DFT results

When a Cl atom (bonded to Al of the surface) of reacted ZrCl4 (split into Cl3Zr (on Al and O) and Cl (on Al)) on bare amorphous Al2O3 (coverage 0.90 per nm²) is calculated with PBEsol ΔSCF on r2SCAN+rVV10 geometries (remark: its lab check passed, but had no case like this; one small patch, and a learned potential made the glass; other products may be lower), the Cl 2p3/2 BE (vs. E$_{vac}$ of the adsorbate-free surface, one-point calibration to experiment) is 204.26 eV. When a Cl atom (bonded to 3 Mo of the surface) of reacted SiH3Cl (split into SiH2 (on Mo), H (on Mo) and Cl (on Mo)) on bare Mo(110) slab (adsorbed at a surface density of 0.89 × 10¹⁴ per cm²) is calculated with RPBE ΔSCF on r2SCAN+rVV10 geometries (remark: its lab check passed, but had no case like this; other products may be lower), the BE(Cl 2p3/2) relative to the Fermi edge with single-line experimental calibration is 199.40 eV. We ran r2SCAN ΔSCF on r2SCAN+rVV10 geometries on a Cl atom (bonded to Ti of the surface; Cl-surface Ti 2.31 Å; one of 2 alike) of reacted GeCl4 (split into Ge (on Si) and 4 × Cl (on Ti)) on bare C54-TiSi2(001) (coverage 0.64 per nm²) (remark: its lab check passed, but had no case like this; the thin slab distorts; the surface is metastable, as it has a lower form; other products may be lower) and found that its BE(Cl 2p3/2) relative to the Fermi edge with single-line experimental calibration is 198.26 eV. When a Cl atom (bonded to Mo; Cl-Mo 2.29 Å) of intact adsorbed MoOCl4 on clean monoclinic ZrO$_{2}$($\bar{1}$11) slab (adsorbed at a surface density of 0.75 × 10¹⁴ per cm²) is calculated with r2SCAN ΔSCF on r2SCAN+rVV10 geometries (remark: its lab check passed, but had no case like this; partly dissociated, with a bond stretched by over 18%; less sure, as electrons probably drifted into a level that the hole pulls down), the Cl 2p3/2 BE (vs. E$_{vac}$ of the adsorbate-free surface, one-point calibration to experiment) is 203.58 eV. We ran HSE06 ΔSCF on r2SCAN+rVV10 geometries on a Cl atom (bonded to Zr, and to Ga of the surface; one of 4 alike) of intact adsorbed ZrCl4 on pristine GaN (10$\bar{1}$0) facet (adsorbed at a surface density of 1.01 × 10¹⁴ per cm²) (remark: its lab check passed, but had no case like this) and found that its Cl 2p3/2 BE (vs. E$_{vac}$ of the adsorbate-free surface, one-point calibration to experiment) is 204.11 eV. When a Cl atom (bonded to Si) of intact adsorbed SiCl2 on clean NiSi(010) surface (indexed in Pnma with b as the shortest axis) (adsorbed at a surface density of 0.89 × 10¹⁴ per cm²) is calculated with RPBE ΔSCF on r2SCAN+rVV10 geometries (remark: its lab check passed, but had no case like this; the thin slab distorts; the surface is metastable, as it has a lower form; at best metastable, as a reacted form is lower), the BE(Cl 2p3/2) relative to the Fermi edge with single-line experimental calibration is 199.15 eV. We ran HSE06 ΔSCF on r2SCAN+rVV10 geometries on a Cl atom (in Cl3Si; bonded to Si; one of 3 alike) of reacted SiCl4 (split into Cl3Si (on C) and Cl (on C)) on symmetrically dimerized bare diamond(100)(2×1) surface (adsorbed at a surface density of 0.99 × 10¹⁴ per cm²) (remark: its lab check passed, but had no case like this; other products may be lower) and found that its Cl 2p3/2 BE (vs. E$_{vac}$ of the adsorbate-free surface, one-point calibration to experiment) is 205.23 eV. When a Cl atom (in Cl4W; bonded to W, and to 2 Ru of the surface; Cl-W 2.75 Å, Cl-surface Ru 2.52 Å) of reacted WCl6 (split into Cl4W (on O and Ru) and 2 × Cl (on Ru)) on (2×2)-O/Ru(0001) (0.25 ML, hcp hollow) (adsorbed at a surface density of 0.99 × 10¹⁴ per cm²) is calculated with PBEsol ΔSCF on r2SCAN+rVV10 geometries (remark: its lab check passed, but had no case like this; other products may be lower), the BE(Cl 2p3/2) relative to the Fermi edge with single-line experimental calibration is 198.58 eV. When a Cl atom (bonded to In of the surface) of the adsorbed product of the step TiCl4 → TiCl3* + Cl* on pristine InAs (110) facet (adsorbed at a surface density of 0.64 × 10¹⁴ per cm²) is calculated with HSE06 ΔSCF on r2SCAN+rVV10 geometries (remark: its lab check passed, but had no case like this; the product may have lower forms), the Cl 2p3/2 BE (vs. E$_{vac}$ of the adsorbate-free surface, one-point calibration to experiment) is 202.32 eV. When a Cl atom (bonded to Al; one of 2 alike) of intact adsorbed AlCl3 on surface-fluorinated ($\bar{1}$11)-oriented monoclinic HfO$_{2}$ (fluorine areal density 18.3 nm⁻²) (adsorbed at a surface density of 0.76 × 10¹⁴ per cm²) is calculated with PBEsol ΔSCF on r2SCAN+rVV10 geometries (remark: its lab check passed, but had no case like this; the surface is metastable, as it has a lower form; a bond of the surface opens), the Cl 2p3/2 BE (vs. E$_{vac}$ of the adsorbate-free surface, one-point calibration to experiment) is 205.67 eV. We ran HSE06 ΔSCF on r2SCAN+rVV10 geometries on a Cl atom (bonded to Ge of the surface) of the adsorbed product of the step TiCl4 → TiCl3* + Cl* on bare Ge(100), with buckled dimers (p(2×2)) (coverage 0.78 per nm²) (remark: its lab check passed, but had no case like this; the product may have lower forms) and found that its Cl 2p3/2 BE (vs. E$_{vac}$ of the adsorbate-free surface, one-point calibration to experiment) is 202.94 eV. When a Cl atom (bonded to Nb) of intact adsorbed NbCl5 on bare Ir(111) (coverage 0.98 per nm²) is calculated with PBEsol ΔSCF on r2SCAN+rVV10 geometries (remark: its lab check passed, but had no case like this; a charge-transfer final state, so the main line may lie higher), the BE(Cl 2p3/2) relative to the Fermi edge with single-line experimental calibration is 197.77 eV. When a Cl atom (bonded to 3 Pt of the surface) of the adsorbed product of the step MoOCl4 → MoOCl3* + Cl* on bare Pt(111) slab (adsorbed at a surface density of 0.94 × 10¹⁴ per cm²) is calculated with PBEsol ΔSCF on r2SCAN+rVV10 geometries (remark: its lab check passed, but had no case like this; the program warned about the relaxation's electronic state; the product may have lower forms), the BE(Cl 2p3/2) relative to the Fermi edge with single-line experimental calibration is 198.52 eV. We ran HSE06 ΔSCF on r2SCAN+rVV10 geometries on a Cl atom (bonded to Si; accepting an H bond from O) of intact adsorbed SiHCl3 on hydroxylated wurtzite ZnO(0001) (5.6 bridging OH/nm²) (adsorbed at a surface density of 0.92 × 10¹⁴ per cm²) (remark: its lab check passed, but had no case like this; the slab has an unscreened polarization field; the slab's own field lowers the top's lines by roughly 0.2 eV against the substrate's; at best metastable, as a reacted form is lower; a bond of the surface opens) and found that its Cl 2p3/2 BE (vs. E$_{vac}$ of the adsorbate-free surface, one-point calibration to experiment) is 202.16 eV. We ran r2SCAN ΔSCF on HSE06 geometries on an added Cl atom (bonded to 2 Ga at 2.55 to 2.62 Å and 1 In at 2.58 Å; 2.0 Å into the amorphous InGaZnO4 from the interface) at an O vacancy with added 2 Cl (charge 0; 0.4 Å into the amorphous InGaZnO4 from the interface) in a stack of a-Al$_{2}$O$_{3}$ on a-InGaZnO$_{4}$ (remark: atoms' shifts narrowly missed their lab check; one small model of the interface; includes a wider rearrangement of the stack) and found that its Cl 2p3/2 core-level binding energy referenced to the a-InGaZnO$_{4}$ VBM (calibrated against one experimental line) is 196.74 eV. We ran PBEsol ΔSCF on r2SCAN+rVV10 geometries on a Cl atom (in ClF, which has no bond to the surface; bonded to F; accepting an H bond from O) of reacted ClF3 (split into ClF2 (on La) and F (on La)) on hydroxyl-covered hexagonal La$_{2}$O$_{3}$(0001) bearing 10.0 OH groups per square nanometer (adsorbed at a surface density of 0.83 × 10¹⁴ per cm²) (remark: its lab check passed, but had no case like this; one of several forms of this termination; the surface is metastable, as it has a lower form; other products may be lower; a little less sure, as it converged slowly) and found that its Cl 2p3/2 BE (vs. E$_{vac}$ of the adsorbate-free surface, one-point calibration to experiment) is 204.74 eV.